Calculated properties

SrAuSi₂P₃ (P2₁/m); optB88-vdW; m_e*: 0.59 m_0
enargite-type Cu₃PS₄, under biaxial strain of -0.8% in the (001) plane; r2SCAN (remark: without LO-TO splitting); highest-frequency Γ mode without LO–TO splitting: 504 1/cm [lab value: unstrained Cu3PS4 (Pmn21): highest zone-centre phonon 539 cm⁻¹ (298 K, A' mode, IR and Raman)]
LaInSe2 (R3m); HSE06; theoretical density: 5.272 g/cm3; average nearest-neighbor distance ⟨d_NN⟩: 3.069 Å; unit-cell edge length a: 4.384 Å; c: 23.37 Å; mean bond length between the La site and its 6 nearest neighbours: 3.022 Å
RbAgSe (P63/mmc); GAM; calculated smallest direct gap: 0.239 eV